First-principles data

formula  symmetry  case  functional  result
Hf2NbMoN4  P3m1  -0.8% biaxial strain in the (0001) plane  PET-OMat-S (machine-learned potential)  elastic strain energy 1.780 meV/atom; mean in-plane normal stress in the tension-positive convention -3.133 GPa
Na3H6TaO7  R3, rhombohedral  biaxially strained by +2.4% in the (0001) plane  PET-MAD-S 1.6+D3(BJ) (machine-learned potential)  elastic strain energy 2.760 meV/atom; mean in-plane normal stress in the tension-positive convention 1.881 GPa
Sn3S2Se  Immm, orthorhombic  under biaxial strain of -3% in the (100) plane, other dimensions fixed  PET-OMAD-S (machine-learned potential)  elastic strain energy 18.56 meV/atom; mean in-plane normal stress in the tension-positive convention -4.397 GPa
AlLaO3  Imma, orthorhombic  biaxially strained by +1.2% in the (001) plane  r²SCAN  elastic strain energy 4.051 meV/atom; mean in-plane normal stress in the tension-positive convention 5.167 GPa
TiSiC2  P3m1, trigonal  -1% uniaxial deformation along [0001]  GGA-PBE  elastic strain energy 0.529 meV/atom; σ (uniaxial, tension positive) -1.454 GPa
Cu2O  Pn-3m, cubic  biaxially strained by +1.2% in the (001) plane  GGA-PBEsol  elastic strain energy 0.445 meV/atom
Ta2O5  Pmmn, orthorhombic  biaxially strained by +2.25% in the (001) plane  PET-MAD-S 1.6 (machine-learned potential)  elastic strain energy 20.55 meV/atom; mean in-plane normal stress in the tension-positive convention 10.48 GPa
Sc2YN3  C2/m, monoclinic  -1.5% uniaxial deformation along [010]  PET-OMat-S (machine-learned potential)  elastic strain energy 2.947 meV/atom; σ (uniaxial, tension positive) -5.005 GPa